Calculated properties

RPBE run on ZrSnS₂Se₂, 2D slab, under an in-plane biaxial strain of +1% finished: electron affinity (EA) = 6.18 eV
r²SCAN run on Bi₂InSbTe₆, 2D slab (remark: doubtful) finished: electron affinity (EA) = 4.78 eV
HSE03 run on manganese chloride (MnCl₂), 2D slab (remark: not the ground state) finished: electron affinity (EA) = 3.28 eV
r²SCAN run on Bi₂SeTe₂, 2D slab (remark: doubtful) finished: electron affinity (EA) = 4.81 eV
LDA run on Pb2SSe, sheet (remark: doubtful) finished: electron affinity (EA) = 3.34 eV
HSE06 run on platinum sulfide (PtS₂), 2D slab finished: electron affinity (EA) = 4.33 eV
rev-vdW-DF2 run on P, 2D slab finished: electron affinity (EA) = 4.57 eV
PBE run on W₂S₃Se, 2D slab (remark: doubtful) finished: electron affinity (EA) = 3.56 eV
r²SCAN run on SbScSeTe2, sheet (remark: doubtful) finished: electron affinity (EA) = 3.45 eV
r²SCAN run on GeSe, 2D slab, under an in-plane biaxial strain of +0.5% finished: electron affinity (EA) = 3.24 eV
PBE run on SnSb₂Te₄, 2D slab, under an in-plane biaxial strain of -1.2% finished: electron affinity (EA) = 4.13 eV
WC run on SnGeS2Se2, sheet, -2% uniaxial strain along a shortest lattice vector finished: electron affinity (EA) = 5.51 eV
r²SCAN run on HfTeS₂, 2D slab finished: electron affinity (EA) = 4.88 eV
PBEsol run on magnesium zinc chloride (MgZnCl₄), 2D slab finished: electron affinity (EA) = 3.52 eV
PBEsol run on Ge₂SSe, 2D slab finished: electron affinity (EA) = 3.48 eV
PBE run on HfSTe, 2D slab (remark: doubtful) finished: electron affinity (EA) = 5.28 eV